Calculated properties

When an In atom (bonded to 6 O at 2.11 to 2.24 Å) in amorphous InGaZnO4 of low density (5.53 g/cm³) (defect-free, quenched sample 8) is calculated with r2SCAN with semicore states (remark: such values missed their lab check, which had only other elements; a learned potential made the glass), the ¹¹⁵In NMR quadrupolar coupling parameter C_Q is 160 MHz.